Simulation summary

Formula  Symmetry  System  Functional  Substitution energy [eV]
Al₅Au₅Sr₂  Pmmm, no. 47  Ag substitutional on Au (Ag_Au) (next to 6 Al), substituted fraction x = 1/10  GGA-PBEsol  0.67